At the PBEsol level, a sulfur-for-tellurium substitution (site 2 of 3) in a sheet of Ta₂Te₃ (1/18 substitution) shows a substitution energy of -1.01 eV.
According to r2SCAN, a chlorine-for-sulfur substitution in tetragonal ordered LaSe₀.₅S₀.₅ (No. 123) (1/8 substitution) has a substitution energy of 1.09 eV.
According to N12, a zirconium-for-lutetium substitution (site 2 of 3) in rhombohedral Lu₂Te₃ (No. 148) (1/12 substitution) (remark: doubtful: it includes the strain energy of another functional's geometry) has a substitution energy of 1.41 eV.
According to HSE06, a lead-for-thallium substitution (6-fold site) in orthorhombic Nb₂Tl₅S₄Cl₉ (No. 71) (1/10 substitution) has a substitution energy of 1.53 eV.
At the r2SCAN+D3(BJ) level, a selenium-for-oxygen substitution in ZnO (1/24 substitution) shows a substitution energy of 2.79 eV.
At the r2SCAN+rVV10 level, a platinum-for-copper substitution in chalcopyrite CuGaTe₂ (No. 122) (1/8 substitution) (remark: doubtful: it includes the strain energy of another functional's geometry) shows a substitution energy of 0.78 eV.
At the rev-vdW-DF2 level, a tellurium-for-tin substitution in 4H-SnS₂ (No. 186) (1/18 substitution) (remark: doubtful: it includes the strain energy of another functional's geometry) shows a substitution energy of 1.43 eV.
According to PBEsol, a hafnium-for-scandium substitution in rhombohedral Sc₂ZrN₂ (No. 166) (1/14 substitution) has a substitution energy of 0.37 eV.
At the PBEsol level, a germanium-for-indium substitution (site 2 of 7) in rhombohedral In₇P₆As (No. 160) (1/21 substitution) (remark: doubtful) shows a substitution energy of 0.96 eV.
According to vdW-DF-C09, Cl substituting for Se in AgZn2GaSe4 (I-42m) (1 in 16) (remark: doubtful: it includes the strain energy of another functional's geometry) has a substitution energy of 0.55 eV.
According to PET-OMat-S (machine-learned potential), a rhenium-for-gallium substitution (site 2 of 2) in alpha′-Ga₂S₃ (No. 9) (1/12 substitution) has a substitution energy of 3.41 eV.
According to WC, a hafnium-for-lutetium substitution in double perovskite Sr₂LuBiO₆ (1/4 substitution) (remark: doubtful: it includes the strain energy of another functional's geometry) has a substitution energy of -1.26 eV.
According to LDA, a sulfur-for-tellurium substitution in rhombohedral NiTe (No. 160) (1/15 substitution) (remark: doubtful: it includes the strain energy of another functional's geometry) has a substitution energy of -0.37 eV.
At the r2SCAN+rVV10 level, a bismuth-for-tin substitution in monoclinic Sn₂ZrF₈ (No. 12) (1/6 substitution) (remark: doubtful: it includes the strain energy of another functional's geometry) shows a substitution energy of 1.56 eV.
At the MS-B86bl level, a copper-for-indium substitution in rhombohedral AgInSe₂ (No. 166) (1/7 substitution) (remark: doubtful: it includes the strain energy of another functional's geometry) shows a substitution energy of 1.64 eV.
According to r2SCAN+rVV10, a copper-for-nickel substitution in tetragonal Sc₃Ni₂Ga (No. 123) (1/8 substitution) has a substitution energy of 0.34 eV.
According to HSE06, a bromine-for-tellurium substitution (site 4 of 4) in rhombohedral ordered Hg₀.₂₅Zn₀.₇₅Te (No. 160) (1/16 substitution) has a substitution energy of 1.09 eV.
At the optPBE-vdW level, a sulfur-for-arsenic substitution in orthorhombic In₃AlAsSb₃ (No. 38) (1/4 substitution) shows a substitution energy of -0.36 eV.
According to HSE06, Ca substituting for Sr in SrRuIr2Ga4 (R-3m) (1 in 4) has a substitution energy of -0.04 eV.
According to MACE-MPA-0 (machine-learned potential), a cadmium-for-aluminum substitution in rhombohedral Mg₃Ag₄Al (No. 166) (1/4 substitution) has a substitution energy of 0.01 eV.
At the r2SCAN level, a zinc-for-gallium substitution in rhombohedral Mg₂RuGa₃ (No. 166) (1/12 substitution) shows a substitution energy of -0.04 eV.
According to r2SCAN, a chlorine-for-fluorine substitution in tetragonal SrAuF₄ (No. 140) (1/16 substitution) has a substitution energy of 1.89 eV.
At the r2SCAN+SOC level, a niobium-for-tantalum substitution in tetragonal Ba₃Ta₂O₇ (No. 139) (1/4 substitution) (remark: doubtful: it includes the strain energy of another functional's geometry) shows a substitution energy of 0.01 eV.
According to PBEsol, Ga substituting for Sn in Au7AgIn2Sn2 (C2/m) (1 in 4) has a substitution energy of 0.29 eV.